formula, symmetry, theory, remark, excess enthalpy over a mechanical mixture of R-3m HfS2 and R-3m ZrS2 [meV per atom]
ordered Hf0.75Zr0.25S2, R-3m, TPSSh, doubtful: it includes the strain energy of another functional's geometry, 0.591
ordered Hf0.5Zr0.5S2, P2/m, SevenNet-l3i5+D3(BJ) (machine-learned potential), -, 1.091